hydrolysis of the Si–C bond of Si(OH)3-CH3 (a low-k organosilicate cluster model) in aqueous solution, 6 additional explicit waters, pure water, dissociative mechanism; LC-ωPBE-D3(BJ)/SMD//B3LYP-D4 (remark: this method missed its lab check); ΔG of the reactant complex vs. separated reactants (25 °C) 11.0 kJ/mol; Gibbs energy of the first transition state relative to the separated reactants (Si-C breaks and 3 H transfers, 25 °C) 195.3 kJ/mol; ΔG of INT relative to isolated reactants at 25 °C (bond broken, vacated site empty) 121.0 kJ/mol; product-complex free energy at 25 °C, referenced to the free reactants -71.2 kJ/mol
cubic Al3InAs4 in P-43m, palladium interstitial (Pd_i), atomically ordered alloy; HSE06 (remark: a lower state may be missing; a charge may not be stable; this method missed its lab check); highest stable defect charge state 1 e; minimum stable charge q_min 0.00 e
bcc Mo bicrystal with Ru at its Σ3 (110) twist boundary, solute swapped for a Mo atom 1.2 Å from the plane of the boundary, one per 0.84 nm² of boundary area; r2SCAN (remark: this method missed its lab check); impurity segregation energy with respect to the substitutional position in bulk Mo (negative = attractive) -0.42 eV
otherwise H-covered 3C-SiC(001)-2×1, reaction SiHCl(g) → SiHCl* (addition to dangling bonds; one Si atom bonds to the bare site) at a bare Si atom, a neighbouring Si bears H, 1.52 nm² cell; r2SCAN+rVV10 (remark: this method missed its lab check on barriers; no saddle was found); barrier height with respect to the start of the path 0.00 eV
wurtzite gallium(III) nitride, calcium–vacancy defect pair (CaGa–VGa), overall spin moment 2 μB when the defect charge is +2, 1 μB when it is +1; HSE06 (remark: the same atoms are lower as another defect); total mass-weighted distortion ΔQ (+2/+1) 2.21 amu^½ Å; peak atomic displacement for the +2/+1 charge-state pair 0.22 Å
SrO in the rock-salt structure with Mg occupying 4 of the 16 Sr sites in the cell, space group P1, single quasi-random configuration, relaxed stress-free cell, referred to pseudocubic axes a ≤ b ≤ c; r2SCAN+rVV10 (remark: this method missed its lab check); soft phonon frequency for polarization along a 67 cm-1; wavenumber of the soft transverse optical phonon polarised along b 211 cm-1; c-axis soft-mode frequency 241 cm-1; ratio of the soft-mode dielectric strength to the ionic permittivity along a 0.17; fraction of the b-axis ionic permittivity due to the soft mode 0.10; relative contribution of the soft mode to the lattice dielectric constant along c 0.22
adsorbate-free W(100), one impact of a neutral 15 eV He atom, normal incidence, aim line 1.16 Å off one topmost W and 1.63 Å off a second topmost W, 0 K; RPBE on r2SCAN geometries (remark: not checked against measurements; one trajectory, not a mean; too near zero to tell its sign); net energy change of the relaxed slab plus any departed species at rest, relative to the pristine slab and the free projectile -0.09 eV
clean (-111) surface of monoclinic ZrO2, ordered monolayer of the phosphonic acid C12H11O3P (R-PO(OH)2 → RPO3H* + H*, R = biphenyl-4-yl, H* on a surface anion), surface density 2.25 molecules per nm², 1 in each cell; rev-vdW-DF2 (remark: this kind of calculation missed its lab check; protons moved, so the layer isn't quite the equation's product); film thickness from the topmost atom of the uncoated substrate to the topmost atom of the monolayer, ignoring hydrogen 10.2 Å